Simulation summary

Within DFT (r2SCAN), the 151Eu Mössbauer spectrum of CsEu2F7 (space group C2/m) is found to have a Eu IS vs. EuF3 of 2.1 mm/s.